Relaxed structures from a DFT study of interstitial Zn at the As core of the perfect 60° dislocation in GaAs (F-43m)

They can include metastable forms and reference structures, such as a clean host or a free molecule. Learned potentials proposed many of the starting structures, and made any amorphous part.

The defect in the dipole's cell (As288Ga288Zn, charge -1, net moment 1 μB), relaxed in r2SCAN:
577
Lattice="18.9511 -19.7375 -0.8986 22.6495 19.7375 0.508 0 0 16.0337" pbc="T T T"
As 24.838 -0.441 -0.22
As 23.027 -3.722 0.023
Ga 18.35 -2.887 0.02
Ga 25.331 -2.879 0.02
As 11.159 -0.774 0.015
Ga 23.19 -6.185 0.147
As 16.107 -3.756 0.116
As 20.654 -16.88 0.194
Ga 23.045 -16.066 0.205
As 23.202 -13.591 0.231
As 25.615 -10.297 0.234
Ga 20.937 -9.467 0.222
As 20.882 -7.005 0.17
As 27.96 -6.93 0.21
Ga 16.273 -6.198 0.233
As 30.341 -3.444 0.185
Ga 16.132 -16.044 0.255
As 16.285 -13.588 0.318
Ga 18.59 -12.753 0.258
Ga 25.564 -12.792 0.258
As 18.631 -10.296 0.264
Ga 27.956 -9.446 0.274
Ga 30.301 -5.995 0.278
Ga 14.071 -9.48 0.388
As 14.011 -7.053 0.401
Ga 11.627 -3.173 0.394
As 11.786 -10.285 0.507
Ga 32.873 -2.743 0.489
Ga 9.448 -6.387 0.619
As 40.397 -0.447 0.641
As 7.141 -7.074 0.706
As 9.405 -3.996 0.738
As 33.511 -0.324 0.723
Ga 35.913 0.44 0.672
Ga 5.103 -2.882 0.837
As 36.47 2.864 0.826
As 5.432 -0.432 0.945
Ga 1.161 0.429 1.025
Ga 7.754 0.394 0.97
Ga 32.144 3.962 1.003
Ga 34.449 7.043 0.954
As 8.799 2.698 1.101
As 32.137 6.353 1.055
As 29.907 3.11 1.152
Ga 27.567 7.066 1.239
As 27.518 9.483 1.25
Ga 29.811 10.259 1.15
Ga 11.422 3.477 1.335
As 11.322 6.012 1.263
Ga 13.67 6.926 1.346
As 13.662 9.444 1.28
Ga 22.972 10.27 1.344
Ga 25.305 13.574 1.323
Ga 25.461 3.732 1.41
As 18.425 6.15 1.415
As 25.321 6.176 1.35
Ga 20.727 6.977 1.405
As 20.671 9.437 1.373
Ga 16.007 10.27 1.351
As 23.007 12.725 1.366
As 16.058 12.756 1.351
Ga 18.414 13.552 1.389
As 18.601 16.016 1.444
As 25.445 16.022 1.389
Ga 20.967 16.855 1.448
As 16.291 2.836 1.49
As 23.227 2.851 1.51
Ga 18.587 3.685 1.506
As 14.466 -0.498 1.697
Ga 16.712 0.379 1.689
Ga 23.64 0.413 1.742
As 21.389 -0.45 1.766
As 28.284 -0.363 1.775
As 19.53 -3.724 2.044
Ga 21.808 -2.892 1.998
Ga 30.283 0.89 2.039
As 26.611 -3.664 2.066
Ga 14.944 -2.897 2.091
Ga 28.956 -2.773 2.122
As 17.208 -16.893 2.245
Ga 19.549 -16.041 2.21
Ga 22.052 -12.755 2.232
As 22.101 -10.287 2.226
Ga 24.431 -9.469 2.226
As 17.428 -7.02 2.233
As 24.395 -6.992 2.167
Ga 19.707 -6.179 2.165
Ga 26.72 -6.144 2.19
As 19.72 -13.58 2.253
Ga 15.188 -12.736 2.336
As 29.124 -10.315 2.298
Ga 17.491 -9.467 2.273
As 31.476 -6.889 2.312
Ga 10.586 -0.591 2.314
As 15.206 -10.3 2.371
Ga 12.862 -6.248 2.423
As 12.749 -3.818 2.434
Ga 10.638 -9.512 2.534
Ga 33.852 -6.123 2.452
As 34.009 -3.642 2.5
As 10.605 -7.107 2.597
Ga 36.439 -2.866 2.559
Ga 6.03 -6.247 2.727
As 36.965 -0.436 2.667
Ga 39.339 0.413 2.66
As 6.039 -3.834 2.832
Ga 8.315 -3.113 2.769
Ga 32.574 0.72 2.768
Ga 35.468 3.784 2.851
As 35.545 6.209 2.935
As 8.303 -0.677 3.037
As 2.217 -0.438 3.018
As 33.178 3.077 2.974
Ga 4.612 0.349 3.124
As 5.228 2.797 3.1
Ga 7.68 3.569 3.119
Ga 31.002 7.113 3.083
As 30.968 9.516 3.137
Ga 28.773 3.905 3.171
As 7.78 6.075 3.167
As 28.723 6.313 3.229
Ga 10.149 6.899 3.248
As 24.106 9.439 3.342
Ga 12.495 10.323 3.265
Ga 26.383 10.284 3.269
As 26.388 12.711 3.311
As 12.735 2.765 3.366
As 26.611 2.907 3.421
Ga 15.036 3.677 3.444
As 14.92 6.157 3.371
As 21.893 6.151 3.415
Ga 17.239 6.986 3.405
Ga 24.169 6.994 3.359
As 17.194 9.456 3.364
Ga 19.518 10.267 3.378
As 19.564 12.728 3.391
Ga 21.888 13.557 3.383
As 22.063 16.012 3.442
Ga 24.388 16.875 3.422
As 19.791 2.851 3.536
Ga 22.06 3.696 3.5
Zn 13.585 0.447 3.717
Ga 20.193 0.404 3.73
Ga 27.058 0.49 3.728
As 17.938 -0.441 3.76
As 24.836 -0.439 3.789
As 23.025 -3.718 4.031
Ga 18.348 -2.877 4.027
Ga 25.33 -2.877 4.028
As 16.106 -3.75 4.111
As 20.661 -16.883 4.2
Ga 23.054 -16.057 4.193
As 23.203 -13.584 4.232
As 25.616 -10.295 4.238
Ga 20.936 -9.465 4.227
As 20.881 -7.003 4.176
As 27.96 -6.927 4.219
Ga 16.275 -6.19 4.234
Ga 23.188 -6.182 4.155
As 30.34 -3.442 4.193
Ga 16.131 -16.042 4.262
As 16.284 -13.586 4.325
Ga 18.589 -12.751 4.263
Ga 25.566 -12.79 4.256
As 18.631 -10.294 4.271
Ga 27.956 -9.444 4.285
Ga 30.3 -5.993 4.288
Ga 14.073 -9.481 4.386
As 14.017 -7.056 4.396
As 11.787 -10.284 4.511
Ga 11.639 -3.005 4.494
Ga 32.871 -2.741 4.499
As 11.554 -0.56 4.47
Ga 9.461 -6.318 4.617
As 7.156 -7.036 4.713
As 9.437 -3.912 4.719
As 40.405 -0.445 4.656
As 33.509 -0.322 4.73
Ga 35.911 0.441 4.681
As 36.469 2.865 4.834
Ga 5.049 -2.845 4.861
As 5.789 -0.558 5.019
Ga 1.175 0.42 5.039
Ga 9.336 0.396 5.017
Ga 32.143 3.963 5.01
Ga 34.448 7.044 4.96
As 9.034 2.832 5.118
As 32.137 6.354 5.062
As 29.906 3.112 5.159
Ga 29.821 10.29 5.162
Ga 11.473 3.604 5.29
As 11.371 6.099 5.282
Ga 27.572 7.08 5.25
As 13.68 9.475 5.293
As 27.528 9.499 5.259
Ga 25.3 13.558 5.337
Ga 25.464 3.738 5.42
As 18.427 6.156 5.425
As 25.326 6.184 5.36
Ga 13.703 6.972 5.351
Ga 20.727 6.98 5.416
As 20.67 9.437 5.383
Ga 16.02 10.287 5.361
Ga 22.97 10.267 5.355
As 23.004 12.717 5.38
As 16.066 12.768 5.362
Ga 18.421 13.559 5.401
As 25.429 15.993 5.411
As 16.301 2.833 5.495
As 23.23 2.855 5.52
Ga 18.588 3.693 5.516
As 18.608 16.02 5.457
Ga 20.976 16.858 5.463
As 14.676 -0.527 5.727
As 21.388 -0.445 5.783
As 28.282 -0.363 5.783
Ga 16.849 0.399 5.8
Ga 23.641 0.415 5.753
As 19.532 -3.724 6.049
Ga 21.809 -2.888 6.009
Ga 30.281 0.891 6.042
As 26.61 -3.663 6.075
Ga 14.991 -2.919 6.131
Ga 28.955 -2.773 6.13
Ga 19.549 -16.038 6.208
Ga 22.051 -12.752 6.234
As 22.101 -10.285 6.232
Ga 24.431 -9.469 6.231
As 17.426 -7.016 6.239
As 24.395 -6.992 6.173
Ga 19.707 -6.178 6.173
Ga 26.719 -6.143 6.199
As 17.208 -16.891 6.251
As 19.719 -13.577 6.258
Ga 15.186 -12.732 6.342
As 29.123 -10.309 6.314
Ga 17.489 -9.463 6.279
As 31.476 -6.887 6.323
As 15.204 -10.296 6.375
Ga 12.881 -6.268 6.421
As 12.793 -3.855 6.433
Ga 10.638 -9.502 6.532
Ga 33.851 -6.121 6.463
As 34.008 -3.64 6.509
As 10.609 -7.096 6.588
Ga 36.438 -2.865 6.568
Ga 6.066 -6.207 6.749
As 36.963 -0.435 6.675
Ga 39.338 0.414 6.668
As 6.119 -3.781 6.817
Ga 8.415 -3.071 6.778
Ga 32.569 0.721 6.774
Ga 4.663 0.347 6.949
Ga 35.466 3.786 6.857
As 35.544 6.211 6.941
As 2.251 -0.439 7.03
As 33.177 3.077 6.981
As 9.083 -0.723 7.138
As 5.246 2.799 7.069
Ga 7.701 3.567 7.115
Ga 31.003 7.116 7.089
As 30.969 9.519 7.143
Ga 28.774 3.906 7.18
As 7.787 6.077 7.153
As 28.725 6.315 7.237
As 12.712 2.711 7.331
Ga 10.152 6.907 7.26
Ga 12.495 10.325 7.277
Ga 26.397 10.303 7.281
As 26.42 12.735 7.322
As 26.612 2.909 7.43
As 14.903 6.122 7.377
As 21.899 6.158 7.425
Ga 17.225 6.966 7.416
Ga 24.175 7.003 7.369
As 17.187 9.442 7.374
As 24.118 9.451 7.351
Ga 19.512 10.26 7.389
As 19.563 12.723 7.402
Ga 21.888 13.556 7.395
Ga 24.397 16.877 7.432
Ga 13.211 0.228 7.493
As 19.797 2.853 7.546
Ga 15.028 3.632 7.451
Ga 22.065 3.703 7.511
As 22.069 16.011 7.46
Ga 27.059 0.491 7.737
As 18.009 -0.449 7.831
As 24.837 -0.437 7.801
Ga 20.244 0.414 7.781
As 23.028 -3.719 8.04
Ga 18.371 -2.893 8.049
Ga 25.332 -2.875 8.038
As 16.132 -3.769 8.143
As 20.662 -16.877 8.198
Ga 23.057 -16.061 8.171
As 23.204 -13.587 8.231
As 25.616 -10.297 8.242
Ga 20.935 -9.463 8.233
As 20.881 -7.002 8.183
As 27.958 -6.926 8.229
Ga 23.189 -6.183 8.162
As 30.338 -3.442 8.202
Ga 16.128 -16.039 8.265
As 16.283 -13.585 8.329
Ga 25.568 -12.794 8.25
Ga 18.587 -12.747 8.267
As 18.629 -10.29 8.277
Ga 27.955 -9.442 8.296
Ga 16.284 -6.205 8.254
Ga 30.299 -5.993 8.297
Ga 14.075 -9.486 8.397
As 14.022 -7.064 8.408
Ga 11.654 -3.04 8.445
As 11.176 -0.67 8.425
As 11.786 -10.28 8.513
Ga 32.867 -2.742 8.506
Ga 9.465 -6.361 8.626
As 7.158 -7.056 8.725
As 9.457 -3.976 8.731
As 40.408 -0.445 8.661
As 33.5 -0.322 8.736
Ga 35.901 0.443 8.684
As 36.467 2.866 8.84
Ga 5.165 -2.87 8.862
As 5.7 -0.448 9.025
Ga 1.181 0.427 9.026
Ga 32.145 3.963 9.017
Ga 34.448 7.047 8.965
Ga 8.114 0.367 9.08
As 32.138 6.354 9.069
As 8.85 2.748 9.155
As 29.908 3.111 9.167
Ga 29.818 10.275 9.171
Ga 11.396 3.447 9.293
As 11.332 5.998 9.277
Ga 27.571 7.074 9.259
As 13.663 9.44 9.299
As 27.526 9.492 9.269
Ga 25.325 13.584 9.342
Ga 25.465 3.737 9.43
As 18.421 6.145 9.433
As 25.325 6.182 9.369
Ga 13.667 6.92 9.353
Ga 20.724 6.977 9.424
As 20.674 9.438 9.392
Ga 16.005 10.267 9.368
Ga 22.977 10.275 9.362
As 23.023 12.73 9.387
As 16.058 12.754 9.37
Ga 18.414 13.552 9.409
As 25.491 16.033 9.414
As 16.28 2.827 9.504
As 23.232 2.853 9.53
Ga 18.581 3.679 9.523
As 18.602 16.015 9.466
Ga 20.97 16.858 9.47
As 14.47 -0.546 9.639
Ga 16.703 0.381 9.736
As 21.415 -0.451 9.815
As 28.284 -0.362 9.791
Ga 23.66 0.416 9.777
Ga 21.82 -2.896 10.024
As 19.544 -3.732 10.071
As 26.612 -3.663 10.084
Ga 14.945 -2.935 10.119
Ga 28.956 -2.772 10.139
Ga 30.282 0.893 10.056
Ga 19.545 -16.03 10.206
Ga 22.049 -12.75 10.234
As 22.099 -10.283 10.236
Ga 24.43 -9.469 10.236
As 24.395 -6.992 10.18
Ga 19.713 -6.186 10.187
Ga 26.719 -6.142 10.208
As 17.205 -16.888 10.254
As 19.717 -13.572 10.262
As 29.123 -10.33 10.316
Ga 17.493 -9.47 10.293
As 17.432 -7.024 10.258
As 31.473 -6.896 10.329
Ga 15.189 -12.739 10.351
As 15.207 -10.305 10.384
Ga 12.874 -6.28 10.43
As 12.759 -3.87 10.425
Ga 10.64 -9.522 10.544
Ga 33.847 -6.127 10.469
As 34.002 -3.645 10.516
As 10.61 -7.122 10.601
Ga 36.429 -2.867 10.573
As 36.949 -0.435 10.677
Ga 39.318 0.419 10.659
Ga 6.068 -6.218 10.753
As 6.146 -3.787 10.848
Ga 8.447 -3.101 10.787
Ga 32.572 0.722 10.785
Ga 35.468 3.787 10.865
As 35.544 6.212 10.948
As 2.251 -0.424 11.025
Ga 4.635 0.421 11.026
As 33.18 3.078 10.989
As 9.045 -0.736 11.095
As 5.208 2.848 11.095
Ga 7.653 3.615 11.143
Ga 31.003 7.108 11.098
Ga 28.776 3.902 11.189
As 7.767 6.103 11.174
As 28.725 6.31 11.246
As 30.969 9.509 11.152
Ga 10.148 6.877 11.259
Ga 12.49 10.312 11.282
Ga 26.395 10.3 11.288
As 26.419 12.734 11.33
As 12.69 2.697 11.352
As 26.614 2.906 11.439
As 14.891 6.113 11.384
As 21.894 6.151 11.432
Ga 17.218 6.958 11.422
Ga 24.171 7 11.377
As 17.183 9.435 11.38
As 24.116 9.448 11.359
Ga 19.51 10.257 11.395
As 19.564 12.722 11.408
Ga 21.891 13.557 11.398
Ga 24.412 16.88 11.427
Ga 13.156 0.233 11.514
Ga 15.011 3.629 11.463
Ga 22.059 3.695 11.517
As 22.079 16.014 11.458
As 19.787 2.848 11.553
As 17.92 -0.457 11.779
As 24.851 -0.44 11.816
Ga 20.181 0.402 11.76
Ga 27.069 0.49 11.751
Ga 18.349 -2.893 12.047
Ga 25.337 -2.879 12.049
As 16.105 -3.757 12.142
As 23.034 -3.725 12.054
As 20.639 -16.871 12.205
Ga 23.018 -16.029 12.196
As 23.192 -13.565 12.243
Ga 20.939 -9.472 12.246
As 20.885 -7.01 12.197
As 27.959 -6.931 12.235
Ga 23.193 -6.189 12.174
As 30.339 -3.445 12.209
Ga 16.133 -16.04 12.277
As 16.284 -13.585 12.343
Ga 18.591 -12.753 12.281
Ga 25.556 -12.774 12.269
As 18.632 -10.297 12.291
As 25.611 -10.285 12.254
Ga 27.956 -9.449 12.299
Ga 16.274 -6.2 12.26
Ga 30.299 -5.997 12.303
Ga 14.077 -9.499 12.405
As 14.021 -7.079 12.41
Ga 11.637 -3.031 12.436
As 11.123 -0.658 12.431
As 11.786 -10.29 12.528
Ga 32.868 -2.742 12.515
Ga 9.467 -6.382 12.636
As 40.378 -0.443 12.649
As 7.156 -7.063 12.733
As 33.505 -0.322 12.748
Ga 35.907 0.444 12.696
As 9.46 -3.997 12.751
As 36.47 2.867 12.849
Ga 5.137 -2.873 12.868
As 5.66 -0.454 13.048
Ga 1.129 0.439 13.005
Ga 32.146 3.958 13.027
Ga 34.449 7.04 12.977
Ga 8.086 0.326 13.054
As 32.138 6.349 13.078
As 8.817 2.727 13.152
As 29.909 3.105 13.176
Ga 29.815 10.268 13.177
Ga 11.358 3.432 13.305
As 11.324 5.986 13.291
Ga 27.569 7.07 13.266
As 13.659 9.434 13.306
As 27.523 9.488 13.276
Ga 25.318 13.577 13.349
Ga 25.463 3.733 13.436
As 18.416 6.142 13.44
As 25.323 6.179 13.376
Ga 13.661 6.913 13.364
Ga 20.721 6.973 13.431
As 20.67 9.434 13.399
Ga 16.003 10.262 13.375
Ga 22.973 10.272 13.37
As 16.056 12.75 13.376
As 23.016 12.727 13.393
Ga 18.412 13.549 13.413
As 25.474 16.027 13.419
As 16.274 2.823 13.511
As 23.229 2.851 13.536
Ga 18.576 3.676 13.531
As 18.599 16.013 13.467
Ga 20.966 16.855 13.466
As 14.443 -0.538 13.654
Ga 16.693 0.373 13.733
As 21.387 -0.452 13.796
As 28.29 -0.365 13.804
Ga 23.64 0.412 13.77
Ga 21.809 -2.895 14.026
As 19.531 -3.729 14.07
As 26.615 -3.667 14.094
Ga 14.946 -2.929 14.137
Ga 28.959 -2.776 14.149
Ga 30.286 0.889 14.073
Ga 19.547 -16.038 14.231
As 24.397 -6.995 14.194
Ga 19.708 -6.184 14.193
Ga 26.721 -6.146 14.216
As 17.207 -16.892 14.268
As 19.719 -13.579 14.278
Ga 22.052 -12.756 14.262
As 22.102 -10.288 14.254
As 29.121 -10.327 14.323
Ga 17.49 -9.469 14.301
Ga 24.431 -9.471 14.254
As 17.426 -7.021 14.262
As 31.474 -6.895 14.337
Ga 15.189 -12.735 14.364
As 15.203 -10.298 14.401
Ga 12.874 -6.306 14.43
As 12.765 -3.895 14.4
Ga 33.849 -6.127 14.476
As 34.007 -3.644 14.523
Ga 10.637 -9.527 14.558
As 10.604 -7.127 14.619
Ga 36.435 -2.867 14.58
As 36.962 -0.436 14.688
Ga 39.336 0.415 14.679
Ga 6.054 -6.234 14.757
Ga 8.407 -3.137 14.783
Ga 32.577 0.722 14.797
As 6.111 -3.805 14.851
Ga 35.47 3.786 14.876
As 2.153 -0.425 15.004
Ga 4.485 0.448 14.972
As 33.181 3.079 15
As 35.546 6.211 14.96
As 8.862 -0.741 15.134
As 5.182 2.848 15.093
Ga 7.637 3.612 15.142
Ga 31.002 7.103 15.106
Ga 28.774 3.898 15.196
As 7.76 6.102 15.179
As 30.966 9.504 15.159
As 28.723 6.306 15.253
Ga 10.139 6.882 15.265
Ga 12.49 10.314 15.289
Ga 26.39 10.293 15.295
As 26.407 12.726 15.338
As 12.697 2.73 15.382
As 26.611 2.904 15.446
As 14.893 6.122 15.395
As 21.894 6.151 15.439
Ga 17.223 6.962 15.432
Ga 24.171 6.997 15.383
As 17.182 9.437 15.389
As 24.112 9.445 15.366
Ga 19.509 10.256 15.403
As 19.558 12.72 15.414
Ga 21.883 13.553 15.405
Ga 24.384 16.872 15.43
Ga 15.037 3.645 15.482
Ga 22.06 3.695 15.524
As 22.058 16.01 15.461
Ga 13.345 0.342 15.628
As 19.789 2.849 15.559
As 17.934 -0.453 15.772
Ga 20.19 0.404 15.757
Ga 27.059 0.487 15.754
